DFT results

tetragonal Mg₅PdAu₂In₂ in P4/mbm, tetragonal was studied in r2SCAN meta-GGA, where its magnitude of CQ(Au) equals 94.0 MHz and its maximum gold nuclear quadrupole resonance (NQR) frequency equals 54.2 MHz.
Within r2SCAN meta-GGA, ScIr2Al2 in P4/mbm is found to have a magnitude of CQ(Ir) of 537 MHz and a maximum iridium nuclear quadrupole resonance (NQR) frequency of 268 MHz.